barium tetragermanate-type BaSi4O9 in P321, No. 150, (10-10)-oriented surface, top layer 2 O, then O, from the bulk band edges / r2SCAN / CBM depth below vacuum 2.55 eV
Y2WO6 in P2/c, (100) surface, ending in half a plane of YO2 over O, from the bulk band edges / HSE06 / ionisation energy 7.51 eV
B-Nb2O5 in C2/c, Nb vacancy / r²SCAN with HSE06 band edges (remark: further charges may be stable) / (+3/+2) charge transition level above the VBM 1.20 eV / (+3/+2) charge transition level below the CBM 2.87 eV / (+2/0) charge transition level above the VBM 1.38 eV / (+2/0) charge transition level below the CBM 2.69 eV / (0/-1) charge transition level above the VBM 1.64 eV / (0/-1) charge transition level below the CBM 2.43 eV
LaAl4 in I4/mmm, No. 139, (101)-oriented surface, top layer a half-occupied layer of La, then Al / r2SCAN / surface formation energy 0.99 J/m2
ZnBrF in P21/c, No. 14 / r²SCAN+rVV10 / monolayer thickness between outermost atomic centers 5.17 Å / centre-to-centre layer separation in the crystal 7.88 Å / minimum interlayer atom–atom distance 3.75 Å
GaPSeS3 in P1, interstitial H / r²SCAN with HSE06 band edges (remark: further charges may be stable) / (+1/-1) charge transition level above the VBM 1.78 eV / (+1/-1) charge transition level below the CBM 1.35 eV
10H-zinc sulfide, interstitial zinc / r²SCAN with HSE06 band edges (remark: further charges may be stable) / zero-phonon energy for hole capture at a centre of charge +1 2.24 eV / reorganization energy for hole capture by the q = +1 defect 0.84 eV / luminescence band maximum for radiative capture of a hole by the defect with charge +1 1.40 eV / FWHM at 300 K of the luminescence from hole capture by a centre of charge +1 0.51 eV
Ca2MgO3 in P-3m1, No. 164, substitutional lithium on the calcium site / r²SCAN with HSE06 band edges (remark: further charges may be stable) / (0/-1) charge transition level above the VBM 1.06 eV / (0/-1) charge transition level below the CBM 4.67 eV